Formula & Symmetry & Case & Functional & Result \\
\hline
La2 Ni1 Pd1 Sb2 & #187 & (11-20)-oriented surface, 4.5 Å thick film & DFT-r2SCAN & electron affinity 3.56 eV \\
A15 Nb3Rh & - & cadmium substituting for rhodium (Cd_Rh), x_Cd = 12.5% & rMS-RPBEl & density of states within about 0.4 eV of the Fermi level 0.914 states/eV per atom \\